First-principles data

Ag-In compound Ag4In5 (No. 12), Ga replacing In (10-fold site), 1/15 substitution | HSE06 | density of states within about 0.4 eV of the Fermi energy 0.260 states/eV per atom
magnesium vanadium oxide (Mg3V2O8) (No. 64), Cr replacing Mg (site 1 of 2), 1/6 substitution | r2SCAN (remark: doubtful: differences from other cells or methods may come from unequal k-meshes, smearings or other settings) | highest spin magnetic moment among all atomic sites 2.784 μ_B
InAl5N3P3 (No. 156), O replacing N (site 1 of 3), 1/12 substitution | PBEsol (remark: doubtful: the cells may differ in a second way, such as a distortion that only some of them made, so their differences needn't come from the stated change) | average distance from the dopant site to its 4 nearest neighbors 2.043 Å
Sc-Ru-Ag compound Sc4RuAg (No. 123), Pt replacing Ru, 1/4 substitution | LDA | density of states within about 0.4 eV of the Fermi energy 1.330 states/eV per atom
CuSiO3 (No. 51), Sc replacing Cu, dopant: Sc, 12.5% | HSE06+D3(BJ) (remark: not the ground state) | calculated ε(lowest unoccupied) − ε(highest occupied) 0.000 eV | total spin magnetic moment of the cell 6 μ_B | highest spin magnetic moment among all atomic sites 0.786 μ_B
Mg2Cd3SSe4 (No. 8), neutral vacancy on the Mg sublattice (next to 3 S and 1 Se), 30-atom supercell | PBEsol (remark: doubtful: the moment doesn't fit the electron count, so bands are partly filled on this k-mesh) | calculated largest E_g near the Fermi energy 1.135 eV | calculated ε(lowest unoccupied) − ε(highest occupied) 0.000 eV
Hf-Zn-Al compound HfZn3Al3 (No. 166) | HSE06 | elastic stiffness constant C33 150.2 GPa | elastic stiffness constant C44 41.83 GPa | max. Γ phonon freq. (computed cell) 359.4 cm-1 | Voigt-Reuss-Hill Poisson ratio ν_VRH 0.230 | polycrystalline longitudinal sound velocity 5.142 km/s | speed of sound (shear waves, polycrystal) 3.046 km/s
Ti-Co compound TiCo3 (No. 194), (10-10) surface plane, 10.9 Å thick | EAM (force field) | surface energy 1.93 J m⁻²